{"formula": "HfCo4Ge6", "sg": "I-42m, tetragonal", "case": "(001) facet, 12.8 Å film", "xc": "DFT-HSE06", "calculated band gap [eV]": 0.00}
{"formula": "InCl3", "case": "sheet", "xc": "MGGAC", "calculated band gap [eV]": 5.29}
{"formula": "Ba3Au", "sg": "Cmcm", "case": "(110) surface, 12.6 Å film", "xc": "DFT-r2SCAN", "calculated band gap [eV]": 0.00}
{"formula": "Cr3CoTe8", "sg": "C2/m, monoclinic", "case": "2D sheet, 2 layers", "xc": "DFT-r2SCAN", "calculated band gap [eV]": 0.00}
{"formula": "LaPt2SnP", "sg": "P4/nmm, tetragonal", "case": "(110) facet, 4.5 Å film", "xc": "DFT-HSE06", "calculated band gap [eV]": 0.00}
{"formula": "Ni7Cu2", "sg": "P-31m, trigonal", "case": "(11-20) facet, 6.4 Å film", "xc": "DFT-HSE06", "calculated band gap [eV]": 0.00}
{"formula": "RbLi2F3", "sg": "Immm, orthorhombic", "case": "(100) facet, 9.6 Å film", "xc": "mBEEF", "calculated band gap [eV]": 6.41}
{"formula": "YScInN3", "sg": "P4/nmm, tetragonal", "case": "(100) facet, 6.6 Å film", "xc": "DFT-HSE06", "calculated band gap [eV]": 1.50}
{"formula": "CoNi2Pt2Pd", "sg": "I-4m2, tetragonal", "xc": "DFT-PBEsol", "calculated band gap [eV]": 0.00}
{"formula": "Sr3Au2Sn", "sg": "P4/mmm, tetragonal", "xc": "DFT-PBEsol", "calculated band gap [eV]": 0.00}
{"formula": "HfTaN2", "sg": "P-3m1, trigonal", "case": "(10-10) facet, 10.3 Å film", "xc": "DFT-PBEsol", "calculated band gap [eV]": 0.00}
{"formula": "Pt2Pd3Cu", "sg": "P4/mmm", "case": "(110) surface, 7.8 Å film", "xc": "HSEsol", "calculated band gap [eV]": 0.00}